In(OH)2(H2O)-PH2 cluster model of InP at the second transition state of indium–phosphorus bond scission by OH⁻ in aqueous medium, 4 further explicit waters, etchant at 1 mol/L, hydrolysis; at this point: H transfer; B3LYP-D4/C-PCM; interatomic distance r(In-P) for the bond to the departing group 4.264 Å; imaginary-mode frequency ν_i (magnitude) 1193 1/cm